Simulation summary

Formula & Space group & Case & Theory & Remark & Result \\
\hline
zirconium nitride (ZrN) & Fm$\bar{3}$m, no. 225 & Mg$_\text{Zr}$ center & RPBE on r²SCAN geometries & not checked against measurements & solution energy (against bulk Mg and bulk Zr) 1.24 eV \\
In$_4$AsP$_3$ & P$\bar{4}$3m, no. 215 & I$_\text{P}$ center, ordered phase of the alloy, optimal growth conditions for incorporation, chemical potentials of -1.06 eV (I) and -0.7 eV (P) relative to their elemental references & r²SCAN+rVV10 with HSE06 band edges + a hydrogenic model with r²SCAN's band mass & not converged with the cell's size; not checked against measurements & formation energy with Fermi level at valence band top (charge +1) 0.84 eV; formation energy with Fermi level at valence band top (charge 0) 1.98 eV \\